We ran PET-OMat-S (machine-learned potential) on AuCoSn2 (P3m1) and found that its bulk elastic modulus is 90 GPa.